Task: estimate the r2SCAN+U result for tetragonal MoO(PO<sub>4</sub>) (No. 85).
Answer: shear modulus 47 GPa and Young modulus 109 GPa

Task: estimate the r2SCAN result for orthorhombic Y<sub>3</sub>Mg<sub>2</sub>CoSi<sub>3</sub> (No. 38).
Answer: shear modulus 63 GPa and Young modulus 151 GPa

Q: What does r2SCAN give for rhombohedral ScC<sub>6</sub> (No. 166)?
A: The shear modulus is 141 GPa and the Young modulus is 349 GPa.

Q: What does r2SCAN+U give for VO2 (Pca21)?
A: The shear modulus is 103.9 GPa and the Young modulus is 271 GPa.

Task: estimate the r2SCAN result for Heusler Co<sub>2</sub>FeGe.
Answer: shear modulus 103 GPa and Young modulus 265 GPa

Task: estimate the r2SCAN result for cubic MgNiRuGe (No. 216).
Answer: shear modulus 64 GPa and Young modulus 171 GPa

Q: What does r2SCAN+rVV10 give for Zn2P2Se6 (R-3)?
A: The shear modulus is 18 GPa and the Young modulus is 46 GPa.

Q: What does r2SCAN give for MnCo4Ga2Al (P4/mmm)?
A: The shear modulus is 104 GPa and the Young modulus is 260 GPa.

Task: estimate the PBE result for hexagonal TaFeB (No. 189).
Answer: shear modulus 172 GPa and Young modulus 426 GPa

Task: estimate the r2SCAN result for hexagonal CeIr<sub>3</sub>B<sub>2</sub> (No. 191).
Answer: shear modulus 125.2 GPa and Young modulus 323 GPa

Task: estimate the r2SCAN result for orthorhombic Hf<sub>2</sub>Ga<sub>2</sub>Sn (No. 43).
Answer: shear modulus 53 GPa and Young modulus 139 GPa

Task: estimate the r2SCAN+U result for orthorhombic Rb<sub>2</sub>CeBr<sub>5</sub> (No. 62).
Answer: shear modulus 9 GPa and Young modulus 22 GPa

Task: estimate the r2SCAN result for CaPbEu2Se4 (Pmmm).
Answer: shear modulus 30.7 GPa and Young modulus 76 GPa

Task: estimate the PBE result for hexagonal PrGa<sub>2</sub> (No. 191).
Answer: shear modulus 53.8 GPa and Young modulus 128 GPa

Q: What does r2SCAN give for hexagonal Ta<sub>2</sub>V<sub>3</sub>Ge (No. 194)?
A: The shear modulus is 71 GPa and the Young modulus is 189 GPa.

Q: What does PBE give for orthorhombic ScRu<sub>2</sub>B<sub>3</sub> (No. 63)?
A: The shear modulus is 147 GPa and the Young modulus is 368 GPa.